formula  case  theory  minimum optical phonon frequency ω_min at the Γ point (imaginary modes negative) [cm^-1]
TiSeTe  sheet, on the lattice of MoSeTe  PBE  70.94